[r²SCAN+rVV10] BaSrYSbO6 (F-43m): calculated band gap E_g = 4.74 eV
[PBEsol with the coupling to phonons] Li2Al (Cmcm): linear specific heat coefficient = 2.47 mJ/(mol K²)
[DFT (r2SCAN)] antifluorite Na2S (Fm-3m): ε_inf = 3.20
[r²SCAN+rVV10] ordered Rb0.5K0.5IBr2 (P-1): ΔE_f = -1.03 eV/atom
[DFT (r2SCAN)] TlY(CO3)2 (R-3): ΔE_f = -2.07 eV/atom
[hybrid DFT (HSE06)] MgB2O4 (P2_1): calculated band gap E_g = 7.90 eV
[r²SCAN+rVV10] GaGeO2(PO4) (P1): cell volume per atom = 12.8 Å³ per atom
[DFT (r2SCAN)] zircon-type ScPO4 (I4_1/amd): ε_inf = 3.55, lowest optical phonon frequency at Γ = 125 cm⁻¹, highest zone-centre vibrational frequency including the LO shift = 1203 cm⁻¹